| Compound | System | Theory | Remark | Result |
|---|---|---|---|---|
| am-In2O3 | H atom (neighbours In at 1.85 Å (which has 5 O), In at 2.02 Å (5 O); nearest O at 2.58 and 2.62 Å) at an O vacancy holding one H (charge +1; as H on metal; the missing O was bonded to 4 In; nearest metals In at 2.3 Å, In at 2.4 Å, In at 2.5 Å, In at 2.5 Å and In at 3.0 Å) | HSE06 on r2SCAN geometries | such values missed their lab check, which had only other elements; a learned potential made the glass | NQCC C_Q for ²H 0.064 MHz; electric field gradient asymmetry parameter 0.11 |
| sphalerite-type GaN with Be and Ti occupying 4.17% and 4.17% of the cation sublattice, respectively | σ = 0, single SQS configuration, Ga44Be2Ti2N48 | r2SCAN+rVV10 | - | mean qB(Ga) 1.65 e; mean qB(Ti) 2.04 e; mean qB(Be) 1.73 e; mean qB(N) -1.67 e |
| extra Au atom in organosilicate glass (SiCOH) whose bridges are one-quarter CH2 | total charge +1, EF halfway between the band edges, sample mean over cells with the metal at each cell's lowest-energy site | DFT (r2SCAN) | not checked against measurements; the glass is a bond-switching model | solution energy referenced to bulk Au 3.45 eV; dissolution energy with respect to a free Au atom 0.02 eV |
| Σ7(321)[-111] symmetric tilt GB of CsCl-type RuAl with Mn replacing Al | solute concentration per unit boundary area: 1.0 nm⁻² | LDA + Landauer transport | the same calculation in r2SCAN missed its lab check on pure metals' clean boundaries; the solute hardly binds there; the solute's site lies off the boundary plane; what a magnetic solute adds depends strongly on the functional; may not be converged | impurity-induced excess boundary resistance (resistance × area) 0.17 fΩ m²; area-specific resistance 1.23 fΩ m²; 1 − T̄ (T̄ = mean electron transmission probability) 62.7 %; Landauer conductance per unit cross-sectional area 0.5098 ×10¹⁵ S/m² |